- PdTiGe (P6̄2m): PW91 (remark: doubtful) density of states within about 0.2 eV of the Fermi energy 0.506 states/eV per atom
- AgAuPt₂ (Pmm2), at the lattice parameters of Ni₂AuAg: DFT-PBEsol density of states within about 0.2 eV of the Fermi energy 0.460 states/eV per atom, mean Fermi velocity ⟨vF⟩ 6.410 10⁵ m/s
- SnPbO₂Se (I4mm): PBE+D3(BJ) density of states within about 0.2 eV of the Fermi energy 0.429 states/eV per atom
- CuMn₂SSe₂ (P3m1): DFT-PBEsol density of states within about 0.2 eV of the Fermi energy 0.414 states/eV per atom, spin polarisation near the Fermi level 7.79 %, largest atomic spin magnetic moment 3.848 Bohr magnetons
- CuNi₂ (I4/mmm): DFT-PBEsol density of states within about 0.2 eV of the Fermi energy 1.810 states/eV per atom, mean Fermi velocity ⟨vF⟩ 1.910 10⁵ m/s, spin polarisation near the Fermi level -59.24 %, largest atomic spin magnetic moment 0.440 Bohr magnetons
- MoNi (P6̄m2), at the lattice parameters of NiFe: r2SCAN+rVV10 density of states within about 0.2 eV of the Fermi energy 0.698 states/eV per atom, mean Fermi velocity ⟨vF⟩ 6.226 10⁵ m/s, largest atomic spin magnetic moment 0.000 Bohr magnetons
- NiSi (F-43m), at 12 GPa: DFT-r2SCAN density of states within about 0.2 eV of the Fermi energy 0.425 states/eV per atom, mean Fermi velocity ⟨vF⟩ 9.340 10⁵ m/s
- Al₂SrGe₂ (P3̄m1), at the lattice parameters of SrAl₂Si₂: RPBE density of states within about 0.2 eV of the Fermi energy 0.102 states/eV per atom
- Mo₂W₅ (Fmmm), (100) biaxial strain, ε = +2.25%: DFT-PBE density of states within about 0.2 eV of the Fermi energy 0.520 states/eV per atom, total energy per atom referenced to zero strain 28.33 meV atom⁻¹, mean in-plane stress (negative in compression) 12.02 GPa
- Nb2CN (P3m1): DFT-PBE density of states within about 0.2 eV of the Fermi energy 0.700 states/eV per atom, mean Fermi velocity ⟨vF⟩ 3.317 10⁵ m/s, polarization-averaged intraband plasma energy 4.796 eV, in-plane Drude plasma frequency 3.647 eV, ωp ∥ c 6.511 eV, directionally averaged resistivity–mean free path product 8.978 10⁻¹⁶ Ω m²
- Nb₂PdS₆, nanosheet, -1% equibiaxial in-plane strain: rev-vdW-DF2 density of states within about 0.2 eV of the Fermi energy 0.161 states/eV per atom, total energy per atom referenced to zero strain 2.432 meV atom⁻¹, mean in-plane 2D stress (positive = tensile) -1.181 N/m
- Ga₂Sr (P6/mmm): DFT-PBE density of states within about 0.2 eV of the Fermi energy 0.468 states/eV per atom, mean Fermi velocity ⟨vF⟩ 5.153 10⁵ m/s
- Ag₅MnV (Cm), applied [010]–[001] shear of +2.25%: DFT-PBEsol (remark: not the ground state) density of states within about 0.2 eV of the Fermi energy 0.786 states/eV per atom, spin polarisation near the Fermi level 48.51 %, largest atomic spin magnetic moment 3.914 Bohr magnetons, total energy per atom referenced to zero strain 1.879 meV atom⁻¹, shear stress component 1.666 GPa
- Cu₃MgO₄ (P4̄3m): MS2 density of states within about 0.2 eV of the Fermi energy 0.535 states/eV per atom, spin polarisation near the Fermi level -90.55 %, largest atomic spin magnetic moment 0.640 Bohr magnetons
- tetragonal RuSrO₃ (I4/mcm), uniaxially strained by -2.4% along [100]: DFT-PBEsol density of states within about 0.2 eV of the Fermi energy 0.544 states/eV per atom, spin polarisation near the Fermi level -17.92 %, largest atomic spin magnetic moment 1.094 Bohr magnetons, total energy per atom referenced to zero strain 4.346 meV atom⁻¹, uniaxial stress (+ tensile, − compressive) -4.651 GPa [expt.: unstrained RuSrO3 (perovskite, Pnma): ordered moment 1.4 μB (for Ru, neutron diffraction)]
- Nb₂TaTiN₄ (P3m1): DFT (LDA) density of states within about 0.2 eV of the Fermi energy 0.359 states/eV per atom
- AuPb₂SbS₄ (Pmmm), at p = 1.5 GPa: DFT-PBEsol density of states within about 0.2 eV of the Fermi energy 0.158 states/eV per atom
- CoNi4Cu5 (P-6m2), -1.5% biaxial strain in the (0001) plane: DFT-PBEsol (remark: doubtful) density of states within about 0.2 eV of the Fermi energy 1.101 states/eV per atom, total energy per atom referenced to zero strain 8.092 meV atom⁻¹, mean in-plane stress (negative in compression) -7.292 GPa
- ordered InP₀.₅Sb₀.₅ (R3m): DFT-PBEsol density of states within about 0.2 eV of the Fermi energy 0.051 states/eV per atom, Hill shear modulus 23.73 GPa, Hill Young's modulus EH 61.72 GPa, elastic modulus C11 86.19 GPa, elastic modulus C12 35.52 GPa, elastic modulus C13 30.42 GPa
- ReSTe, nanosheet: DFT-PBEsol density of states within about 0.2 eV of the Fermi energy 0.741 states/eV per atom
- Ge₄Si₃C (Cm), (001) biaxial strain, ε = -3.6%: DFT (LDA) density of states within about 0.2 eV of the Fermi energy 0.123 states/eV per atom
- SnInCdAu₂ (P6̄m2): PBE+D3(BJ) density of states within about 0.2 eV of the Fermi energy 0.364 states/eV per atom
- AlNb (P4/mmm): WC density of states within about 0.2 eV of the Fermi energy 0.554 states/eV per atom, mean Fermi velocity ⟨vF⟩ 5.102 10⁵ m/s
- Nb₂SrC₂ (P2/m), (010) biaxial strain, ε = -1%: DFT-PBEsol density of states within about 0.2 eV of the Fermi energy 0.516 states/eV per atom, total energy per atom referenced to zero strain 2.881 meV atom⁻¹, mean in-plane stress (negative in compression) -2.797 GPa
- ReMoSe₄ (P6̄m2), at the lattice parameters of MoReS₄: vdW-DF-cx density of states within about 0.2 eV of the Fermi energy 0.448 states/eV per atom
- BaC₂ (I4/mmm), at the lattice parameters of CaC₂: DFT-PBEsol (remark: doubtful) density of states within about 0.2 eV of the Fermi energy 0.368 states/eV per atom
- CoGe (Pm3̄m): DFT-PBEsol density of states within about 0.2 eV of the Fermi energy 0.739 states/eV per atom, spin polarisation near the Fermi level -45.57 %, largest atomic spin magnetic moment 0.737 Bohr magnetons, relative total energy (P213 phase taken as zero) 195.4 meV atom⁻¹
- PrN2 (Fm-3m), at 6 GPa: DFT-PBEsol density of states within about 0.2 eV of the Fermi energy 1.257 states/eV per atom
- Sn₂Fe₃Mn₃ (P6̄m2): vdW-DF-C09 density of states within about 0.2 eV of the Fermi energy 0.789 states/eV per atom, spin polarisation near the Fermi level 28.76 %, largest atomic spin magnetic moment 1.940 Bohr magnetons
- B2 RuAl (Pm3̄m): LAK density of states within about 0.2 eV of the Fermi energy 0.776 states/eV per atom, mean Fermi velocity ⟨vF⟩ 5.671 10⁵ m/s
- TiKOSe (Pmm2), (100) plane strained biaxially by +1.5%, remaining dimensions unchanged: DFT-PBEsol density of states within about 0.2 eV of the Fermi energy 0.542 states/eV per atom, mean Fermi velocity ⟨vF⟩ 1.964 10⁵ m/s, spin polarisation near the Fermi level 96.59 %, largest atomic spin magnetic moment 0.573 Bohr magnetons, mean in-plane stress (negative in compression) 1.494 GPa
- Mo₃HfN₄ (P3̄m1), applied [11̄00]–[0001] shear of +6.75%: DFT-PBEsol density of states within about 0.2 eV of the Fermi energy 0.369 states/eV per atom, total energy per atom referenced to zero strain 39.38 meV atom⁻¹, shear stress component 18.27 GPa